{"formula": "Cu2ZnSnS4", "sg": "I-4, no. 82", "case": "Sn on the Zn site", "xc": "r²SCAN with HSE06 band edges", "remark": "further charges may be stable", "(1+/2+) level relative to the valence band maximum [eV]": 0.62, "(1+/2+) level's depth below the conduction band minimum [eV]": 0.68, "(0/1+) level relative to the valence band maximum [eV]": 0.89, "(0/1+) level's depth below the conduction band minimum [eV]": 0.42}